When La5Tc2O12 (C2/m) is calculated with r2SCAN shifted to the HSE06 gap, the theoretical onset above band gap is 0.07 eV, the onset of direct absorption at 10 per μm is 0.73 eV, the direct absorption at 589 nm is 0.75 per μm and the efficiency of an ideal solar cell 0.5 μm thick by direct absorption is 7.3 %.
We ran r²SCAN on TlBi2GaO6 (R3) and found that its nearest neighbours (Ga–O) is 1.96 Å, its nearest neighbours (Tl–O) is 2.17 Å and its nearest neighbours (Bi–O) is 2.24 Å.
We ran r2SCAN+U on K2Cu(SeO4)2 (P-1) and found that its energy above hull is 0.0 meV/atom and its density is 3.06 g/cm³.
When NaLiPuCl6 (P-31c) is calculated with r2SCAN+rVV10, the electron mass (in the ab plane) is 31 m_e.